DFT results

crystal, space group, system, method, remark, defect formation enthalpy ΔHf [eV]
BaCa2Au2, "Cmc21, orthorhombic", "neutral vacancy on the Ca sublattice (4-fold site), 30-atom cell, μi = μi(pure element)", WC, doubtful: it includes the strain energy of another functional's geometry, 1.9
Ga4Te2SeS, -, "neutral Ga vacancy (site 6 of 8) in a sheet, 32-atom cell, from the pure elements", DFT (PBEsol), -, 1.9
Hf5Si4, "P-31m, trigonal", "neutral O interstitial, Si-rich limit, 54-atom supercell", TPSS, doubtful: it includes the strain energy of another functional's geometry, -2.4
ZrSnS3Se, Cm, "neutral S vacancy (site 3 of 3), 36-atom cell, from the pure elements", DFT-LDA, doubtful: it includes the strain energy of another functional's geometry, 0.9
LiZnBO3, "P-1, triclinic", "neutral Li interstitial, 48-atom cell, μi = μi(pure element)", r²SCAN+D3(BJ), -, 1.0
CaY6Se8, "Fm-3m, cubic", "neutral vacancy on the Ca sublattice, 60-atom cell, μi = μi(pure element)", r²SCAN+SOC, doubtful, 2.1
Ba2Bi, "I4/mmm, tetragonal", "neutral vacancy on the Ba sublattice (8-fold site), Bi-rich limit, 30-atom supercell", DFT (PBEsol), -, -0.9
Cd2ZnSSe2, "P3m1, trigonal", "neutral vacancy on the S sublattice (next to 1 Cd and 3 Zn), 36-atom cell, μi = μi(pure element)", r2SCAN meta-GGA, -, 3.1
Ni5Ge3, "P63/mcm, hexagonal", "neutral vacancy on the Ni sublattice (5-fold site), Ni-rich limit, 32-atom supercell", DFT-LDA, doubtful: it includes the strain energy of another functional's geometry, 0.5
Mg2CdSn3O6, Cm, "neutral Cd vacancy, 48-atom cell, from the pure elements", DFT-LDA, doubtful: it includes the strain energy of another functional's geometry, 4.3
Ta3W2Mo2P7, "P3m1, trigonal", "neutral B interstitial, 42-atom cell, μi = μi(pure element)", MACE-MPA-0 (machine-learned potential), -, 0.6
Ba2MgPtO6, "Fm-3m, cubic", "neutral vacancy on the O sublattice, 30-atom cell, μi = μi(pure element)", r2SCAN meta-GGA, -, 1.8
Hf2SnS4Se2, Cm, "neutral Hf vacancy (site 1 of 2), 27-atom cell, from the pure elements", DFT-LDA, doubtful: it includes the strain energy of another functional's geometry, 7.6
ZrAuIn, "P63/mmc, hexagonal", "neutral vacancy on the In sublattice, 36-atom cell, μi = μi(pure element)", PET-MAD-S 1.6 (machine-learned potential), -, 0.9
NaSnF2Cl, P21/m, "neutral Cl vacancy, 30-atom cell, from the pure elements", r2SCAN meta-GGA, -, 3.5
Cd2Sn2As3Sb, "C2, monoclinic", "neutral Sn antisite on the Sb site, 32-atom cell, μi = μi(pure element)", r2SCAN meta-GGA, -, 0.9